DFT results

CaZrGeO5 (C2/c) by r2SCAN -> O 2p electron count per atom (filled states) 5.1, DOS-weighted average of E − E_VBM over occupied O 2p states -1.92 eV
monoclinic Na2HfSi4O11 (C2/c) by r²SCAN + SOC -> r2SCAN-calculated gap including spin-orbit effects 5.33 eV